Simulation summary

Crystal; Case; Method; Remark; log10 of the equilibrium fractional coverage by the intact molecule at 250 °C, ignoring reactions
amorphous HfO2 film surface with an areal OH density of 6.7/nm²; "HfCl4 adsorbed on a full inhibitor layer of butyltrihydroxysilane (bound by Si(nBu)(OH)3 + OH* → SiC4H11O3* + H2O; 4.2 per nm²), surface cell area 1.19 nm², p = 10 Pa"; transition-state theory on ωB97M-V//r²SCAN+rVV10; "not checked against measurements; one patch of a glass that a learned potential made; the reference layer relaxed to a lower form; with estimated vibrations"; -7.0